Simulation summary

| formula | symmetry | case | method | remark | result |
|---|---|---|---|---|---|
| AuKTe2 | P4/mbm | - | PBEsol | - | conduction-band effective mass 0.58 m0 |
| wolframite-type MoNiO4 | - | Be substituting for Ni (Be_Ni), 1 in every 4 substituted | PBEsol | not the ground state | substitution energy -3.57 eV |
| (110) NaPoSe2 surface | I41/amd | 8.4 Å thick layer | r2SCAN+SOC | doubtful: the gap is so narrow that the bands may be crossed or inverted | calculated direct gap Eg,dir 0.033 eV |
| AgZn4 | Immm | (001) surface, 6.8 Å film | PET-OMat-S (machine-learned potential) | - | surface energy σ 0.92 J/m² |
| (100) PtTe5 surface | P2/m | 20.4 Å thick layer | HISS | - | calculated E_gap 0.00 eV |
| Sn2Si5 | C2/m | - | PBEsol | - | softest optical mode frequency at q = 0 (negative if unstable) 53.27 1/cm |
| Ni6BSi2 | P31m | Ga substituting for Si (Ga_Si), 1 in every 6 substituted | r²SCAN | - | unit-cell edge length a 6.098 Å; unit-cell parameter c 2.822 Å; average of the 9 shortest interatomic distances from the doping site 2.413 Å; volume change per atom 0.952 % |
| Al3N2P | Cmc21 | - | MACE-MPA-0 (machine-learned potential) | - | bulk modulus K 142 GPa |